{"compound": "In2AsO4I", "space_group": "P-1", "system": "N_O defect", "method": "r2SCAN+rVV10, against HSE06's band edges", "nitrogen acceptor ionization energy [eV]": 1.18, "trap depth of the deepest defect level, relative to the nearest band edge [eV]": 1.18}
{"compound": "Mg4Te2SeS", "space_group": "I-42m", "system": "N on Te's site", "method": "r2SCAN+rVV10, against HSE06's band edges", "nitrogen acceptor ionization energy [eV]": 0.62, "trap depth of the deepest defect level, relative to the nearest band edge [eV]": 0.62}